Calculated properties

We ran r2SCAN on boron-doped wurtzite AlN (12.5% of cation sites) (zero stress, one Al42B6N48 special quasirandom structure (SQS), single-domain) (remark: the same calculation in r2SCAN+rVV10 missed its lab check) and found that its d33 is 3.9 pm/V, its d31 is -1.6 pm/V, its d15 is -1.2 pm/V and its effective piezoelectric coefficient d33,f of a clamped film along c is 3.04 pm/V.

We ran HSE06 on wurtzite AlN co-doped with Be on 4.17% of cation sites and O on 4.17% of anion sites (zero stress, one Al46Be2N46O2 special quasirandom structure (SQS), single-domain) (remark: the same calculation in r2SCAN+rVV10 missed its lab check) and found that its d33 is 5.3 pm/V, its d31 is -2.1 pm/V, its d15 is -2.4 pm/V and its effective piezoelectric coefficient d33,f of a clamped film along c is 4.14 pm/V.